Computed values

At the PET-OMAD-S (machine-learned potential) level, ordered Ta0.375Nb0.625N (Pm) shows a formation energy of -1.32 eV/atom.
According to PBEsol, YSc4N5 (Immm) (remark: doubtful: it includes the strain energy of another functional's geometry) has a formation energy of -2.00 eV/atom.